Computed values

* AgAuGe2Se2S4 (space group Cm): HSE06+D3(BJ) (remark: doubtful: the cell and its end members may not have kept one structure) alloy formation enthalpy from the C2/m parent compounds AgGeSeS2 and AuGeSeS2 -21.35 meV/atom